First-principles data

According to rev-vdW-DF2, O3 adsorbed on Ir(211) precovered with 9.1 O per nm² (1.09 nm² cell) (remark: this method missed its lab check on clean surfaces; the layer rearranges into a higher form than its reference, and a lower one may exist; an adsorbed state may be short-lived; it may split as it lands; the layer has a lower arrangement that the search missed; the search may have missed a lower arrangement of the layer) has an adsorption energy, with more negative values meaning stronger binding of -1.17 eV. According to r²SCAN+rVV10, a surface Si atom (bonded to 3 Ge, and to N of the adsorbate; 0.4 Å below the adsorbate-free surface's top heavy atom) beside reacted HfCp(NMe2)3 (split into C9H17HfN2 (on Ge) and C2H6N (on Si)) on bare Si0.5Ge0.5(100), with buckled dimers (p(2×2)) (coverage 0.82 per nm²) (remark: one random arrangement of the alloy; other products may be lower) has a length of the shortest silicon–germanium bond of 2.40 Å, a largest bond length d(Si–Ge) of 2.52 Å and a Si–N bond length to the adsorbate of 1.73 Å. According to DFT-HSE06, Al on Si's site next to Ti on Hf's site in HfSiO4 [I41/amd] (charge +1, spin 1, about C1 symmetry, nucleus: O with 1 Si at 1.65 Å, 1 Hf at 2.18 Å and 1 Ti at 2.29 Å, 4.03 Å from the atom with the most spin) (remark: the sign means little, as η is near 1) has an electric quadrupole interaction constant eQV_zz/h of O-17 of 4.02 MHz and a nuclear quadrupole coupling asymmetry η of 0.98. According to r²SCAN ΔSCF on r²SCAN+rVV10 geometries, an N atom (in C6H18N3Zr; bonded to 2 C and Zr) of the adsorbed product of the step Zr(NMe2)4 → Zr(NMe2)3* + NMe2* on clean TiN(100) (θ = 0.86 nm⁻²) (remark: its lab check passed, but had no case like this; the program warned about the relaxation's electronic state; the product may have lower forms) has an initial-state part of BE(N 1s) − BE(substrate N 1s) of 0.49 eV. At the r²SCAN with semicore states level, a Ga atom (bonded to 5 O at 1.88 to 2.11 Å) in amorphous In-Ga-Zn oxide (In:Ga:Zn = 1:4:1) (defect-free, quenched sample 7) (remark: such values missed their lab check; a learned potential made the glass) shows a ⁷¹Ga quadrupolar coupling constant C_Q of -8.4 MHz. At the DFT-HSE06 level, the Mg_Hf–V_O pair in ordered Hf0.5Zr0.5O2 [Pc, monoclinic] (polar orthorhombic phase, Hf and Zr in alternate (001) planes, charge -1, spin 1/2, on the O site with 2 Hf and 1 Zr at a mean 2.11 Å, about C1 symmetry, nucleus: Hf with 6 O at 2.01 to 2.23 Å, 3.58 Å from the atom with the most spin) (remark: the isotropic part lacks core polarization) shows a principal component of A(¹⁷⁷Hf) with the smallest absolute value of 70.2 MHz, a principal component of A(¹⁷⁷Hf) with the second-largest magnitude of 73.1 MHz and a hafnium-177 hyperfine interaction tensor eigenvalue farthest from zero of 99.7 MHz. At the ωB97X-D3(BJ) level, gaseous CuCp(NCMe)⁻ (doublet, rearranged, anion of: (acetonitrile)(cyclopentadienyl)copper) shows a distance between the copper and nitrogen atoms of 2.760 Å. According to LC-ωPBE-D3(BJ)/SMD//B3LYP-D4, the aqueous cleavage of the Si-N bond of Si(NHSiH3)F2-NHSiH3 (a cluster model of silicon nitride) by F⁻ with NH4⁺ (3 further explicit waters, etchant at 1 mol/L, its parts already together, associative path) (remark: this method missed its lab check; a lower path may exist; ωB97M-V's Si-N barriers are far below those from measured etch rates) has a Δ‡G at 25 °C (greatest increase from the reactants or any preceding local minimum) of 53.2 kJ mol⁻¹ and a base-10 logarithm of the per-bond Eyring rate in s⁻¹ at 25 °C and a pre-associated etchant concentration of 1 mol L⁻¹ of 3.5. At the BEEF-vdW on rescaled rev-vdW-DF2 geometries level, Ir in place of one Rh atom 0.2 Å below the Al/Rh-terminated RhAl(110) surface (remark: the same calculation in rev-vdW-DF2 missed its lab check on pure metals) shows an Ir_Rh defect formation energy with chemical potentials from solid Ir and solid Rh of 0.25 eV. According to rev-vdW-DF2, the splitting of surface-bound C2H2 into surface-bound CHC and one hydrogen adatom on the silicon/titanium-terminated (131) face of C54 TiSi2 (a-axis shortest, c-axis longest) (remark: this method missed its lab check) has an E_a from the adsorbed reactant of 1.34 eV and an apparent activation energy relative to the gas-phase reactant of -1.56 eV. According to RPBE//rev-vdW-DF2, Ru(Me-amd)2(CO)2 adsorbed on Ru(10-15) precovered with 1.8 Me-amd per nm² (1.69 nm² cell, Me-amd: N,N'-dimethylacetamidinate) (remark: the same calculation in rev-vdW-DF2 missed its lab check on clean surfaces) has an adsorption energy, with more negative values meaning stronger binding of 0.99 eV. At the finite-field PBEsol level, those unreacted O-H bonds that were held in place (4 per cell) around the step O-Hf(C5H5)2Cl* + H2O → O-Hf(C5H5)2(OH)* + HCl (earlier: HfCp2Cl2 binds at O-H and loses Cl as HCl) on hydroxylated α-cristobalite SiO2(101) (single silanols, 4.9 OH/nm²) (cell area 1.6 nm²) (remark: not checked against measurements; another conformer than in r2SCAN+rVV10; each bond is taken as a local mode) shows a sum of the infrared intensities of their stretching vibrations before the step, for light polarized along the surface normal of 105 km/mol. At the r²SCAN+rVV10 level, layered hexagonal phase of Zn0.67Mg0.33O with a calcium cation fraction of 8.33%, constrained to stay flat (cell and ions relaxed to zero stress, single Zn28Mg16Ca4O48 SQS cell) shows an effective number of nearest neighbors of Zn of 4.6, a mean Zn bond length of 2.045 Å, an effective number of nearest neighbors of Mg of 4.7, a mean Mg bond length of 2.038 Å, an effective number of nearest neighbors of Ca of 4.9 and a mean Ca bond length of 2.213 Å. According to DFT-HSE06, the Ge_La–V_O pair in hexagonal lanthanum oxide (charge 0, spin 1/2, on the O site with 4 La at a mean 2.39 Å, about Cs symmetry, nucleus: O with 1 Ge at 1.91 Å and 3 La at 2.49 to 2.64 Å, 1.91 Å from the atom with the most spin, mean of 2 alike) (remark: this charge is never the stable one) has a p-projected spin magnetization within the atom's PAW sphere of 0.032 electrons. At the DFT-r2SCAN level, an O atom (neighbours Ga at 1.80 Å (which has 4 O), In at 2.04 Å (5 O), In at 2.32 Å (6 O); 3.34 Å from the defect) at an O vacancy holding one H (charge -1; as H on metal; the missing O was bonded to 2 In and 2 Zn; nearest metals Zn at 1.7 Å, In at 2.2 Å, Zn at 2.3 Å, In at 2.6 Å and Zn at 3.7 Å) in amorphous InGaZnO_x (In/Ga/Zn molar ratio 3/1/1) (remark: such values missed their lab check; a learned potential made the glass; it may ionize in a larger cell; metals trap two of the electrons, and in HSE06 such forms are almost never as stable as charge +1) shows a C_Q(¹⁷O) of -4.42 MHz and an asymmetry parameter of the nuclear quadrupole interaction of 0.73. At the G0W0@ωB97X-D3(BJ)//ωB97X-D3(BJ) level, gaseous MoF5(OH) (name: pentafluoro(hydroxo)molybdenum) (remark: not checked against measurements) shows a negative of the energy of occupied level 1 relative to vacuum, counted from the highest, degenerate levels grouped of 14.0 eV, a negative of the energy of occupied level 2 relative to vacuum, counted from the highest, degenerate levels grouped of 14.9 eV, a negative of the energy of occupied level 3 relative to vacuum, counted from the highest, degenerate levels grouped of 15.5 eV, a negative of the energy of occupied level 4 relative to vacuum, counted from the highest, degenerate levels grouped of 16.0 eV, a negative of the energy of occupied level 5 relative to vacuum, counted from the highest, degenerate levels grouped of 16.6 eV and a negative of the energy of occupied level 6 relative to vacuum, counted from the highest, degenerate levels grouped of 17.7 eV.